First-principles data

r2SCAN+rVV10 predicts that the etch step (*O)3Hf(OH) + HF(g) + H2O(g) → (*O)3HfF + H2O(g) + H2O(g) (HF replacing OH, with H2O as the proton's relay; Hf in place of the reacting Si atom) on α-cristobalite SiO2(101) with 4.9 single silanols per nm² (1.63 nm² cell) has a change in the cell's outward dipole (after the step, with any gaseous product gone, from the surface before the step) of -0.02 e Å.

r2SCAN+rVV10 gives the etch step (*Si)GeH3 + HF(g) + H2O(g) → *SiH + GeH3F(g) + H2O(g) (HF breaking the last Ge-Si back bond, with H2O as the proton's relay) on Si(111), with one H on each top Si atom (1.15 nm² cell) (remark: the saddle covers only part of the step) a change in the cell's outward dipole (at the transition state, from the surface before the step) of 0.23 e Å, a Hirshfeld charge of the reacting Si atom (at the transition state) of -0.09 e, a Hirshfeld charge of the reacting Ge atom (at the transition state) of 0.33 e, a Hirshfeld charge of the reacting F atom (at the transition state) of -0.18 e and a Hirshfeld charge of the reacting O atom (at the transition state) of -0.11 e.